Simulation summary

Task: estimate the PBE result for cubic ordered AlSb0.75As0.25 (space group P-43m).
Answer: incompressibility 53 GPa

Q: What does PBEsol give for a sheet of ZrSnTe4?
A: The workfunction is 5.2 eV.

Q: What does MACE-MPA-0 (machine-learned potential) give for hcp cobalt metal (remark: without LO-TO splitting)?
A: The top zone-centre optical mode is 246 cm-1.

Q: What does Stillinger-Weber (force field) give for Cd6S2SeTe3 (space group Cm) (+2% biaxial strain in the (001) plane)?
A: The E_strained − E_unstrained is 6.402 meV atom⁻¹ and the average in-plane normal stress (+ tensile, − compressive) is 1.702 GPa.

Task: estimate the GFN1-xTB (tight binding) result for rhombohedral ordered Sn0.25Si0.25Ge0.5 (space group R3m) (+0.8% uniaxial strain along [0001]).
Answer: E_strained − E_unstrained 0.537 meV atom⁻¹ and stress along the uniaxial loading direction (positive for tension) 0.758 GPa

Task: estimate the SevenNet-0 (machine-learned potential) result for NbZrO4 (space group P-4m2) (+2.4% biaxial strain in the (001) plane).
Answer: mean atomic volume 12 Å³/atom

Task: estimate the PBEsol result for Cs2Ge2Br3I3 (space group Cm) (-3.6% biaxial strain in the (001) plane) (remark: doubtful).
Answer: E_strained − E_unstrained 14.37 meV atom⁻¹

Q: What does PBE give for B2 TiZn (space group Pm-3m) (started as Pmma)?
A: The E − E(CsCl-type) is -0.28 meV atom⁻¹ and the Poisson's ratio ν_H in the Hill approximation is 0.307.

Q: What does PBE give for rhombohedral PdCoSe2 (space group R-3m) (+2.4% biaxial strain in the (0001) plane, other dimensions held)?
A: The density of states within about 0.2 eV of the Fermi energy is 0.955 states/eV per atom, the average v_F is 2.316 10⁵ m/s, the E_strained − E_unstrained is 9.380 meV atom⁻¹ and the average in-plane normal stress (+ tensile, − compressive) is 3.193 GPa.

Q: What does MACE-MPA-0 (machine-learned potential) give for monoclinic Ga3P2As (space group Cc)?
A: The mean atomic volume is 22 Å³/atom.

Task: estimate the rev-vdW-DF2 result for rhombohedral calcium dichloride (CaCl2) (space group R-3m).
Answer: density 2.250 g/cm^3, mean nearest-neighbor separation 2.747 Å, unit-cell parameter a 4.106 Å, unit-cell edge length c 16.83 Å and ⟨d_NN⟩ (Ca site, 6-fold coordination) 2.747 Å
Measurements on CaCl2 (Pnnm) find a density of 2.2 g/cm³ (given as relative density).

Task: estimate the PET-OMat-S (machine-learned potential) result for Al3NAs2 (space group I-4m2).
Answer: C44 69.19 GPa, Poisson's ratio ν_H in the Hill approximation 0.249, empirical-model Hv 8.275 GPa, longitudinal sound velocity v_l (polycrystalline) 6.630 km s⁻¹, transverse sound velocity v_t of the polycrystalline aggregate 3.834 km s⁻¹ and θ_D from elastic constants 481.9 K